Computed values

## ZrO2(-111) (monoclinic, hydroxylated, bridging OH at 4.5 nm⁻²), F atom (bonded to S, and to Zr of the surface) of intact adsorbed SF6, adsorbate coverage of 0.75 per nm²
r2SCAN+rVV10 results
bond length F-S: 1.60 Å
bond length F-Zr (to the surface): 2.68 Å
height above the adsorbate-free surface's top heavy atom: 1.0 Å